crystal & space group & case & functional & remark & result \\
\hline
monoclinic NbAs₂ & C2/m & initialized in the C2 phase & DFT-PBEsol & - & bulk modulus 140 GPa \\
monoclinic MnIrO₄ & P2/m & biaxial ε∥ = -2%, (100) plane & DFT-HSE06 & doubtful & largest spin moment on one atom 3.095 μB \\